First-principles data

We ran r2SCAN+U on CsO2V [P2_12_12_1, no. 19] and found that its shear modulus G is 20 GPa and its elastic modulus is 52 GPa. When the (11-21) surface of CMn2 [P-31m, no. 162] is calculated with DFT (r2SCAN), the E_surf is 1.80 J/m^2. We ran DFT (r2SCAN) on Mg2MoN4W [P-6m2, no. 187] and found that its calculated density is 8.26 g cm⁻³, its energy above the lowest-energy combination of other phases is 0 meV per atom and its cohesion energy is 5.59 eV per atom. When substitutional As on the Se site in Be3CdSe4 [Pna2_1, no. 33] is calculated with r2SCAN+rVV10, against HSE06's band edges, the depth of the deepest CTL from the closest band edge is 1.02 eV, the acceptor ionization energy ΔE_A from the valence band edge is 1.02 eV, the classical barrier for nonradiative carrier capture is 4.27 eV and the acceptor-related photoluminescence band maximum ħω_max is 2.38 eV. We ran r2SCAN+D4 on Bi8Se [P-3m1, no. 164] and found that its magnetic moment per atom is 0.00 μ_B/atom. We ran DFT (r2SCAN) on B12Ga4Hf12Sn5 [P31m, no. 157] and found that its shear modulus G is 106 GPa and its elastic modulus is 258 GPa. We ran DFT (r2SCAN) on HK2S4SbZn [P-1, no. 2] and found that its formation energy is -0.92 eV per atom. When Li2ZrO3 (lithium zirconate) [Cmcm, no. 63] is calculated with DFT (r2SCAN), the magnetic moment per atom is 0.00 μ_B/atom. We ran DFT (r2SCAN) on AgAu2InO6Sc2 [C2/m, no. 12] and found that its formation energy is -2.04 eV per atom. When the (001) surface of TaReO6 [P21] is calculated with r2SCAN+rVV10, the VBM depth below vacuum is 7.93 eV. We ran DFT (r2SCAN) on CuGaTe4Zn2 [I-4, no. 82] and found that its shear modulus G is 27 GPa and its elastic modulus is 68 GPa. When HfZrCo2Si8Sb4 [I422] is calculated with DFT (r2SCAN), the formation energy is 0.14 eV per atom.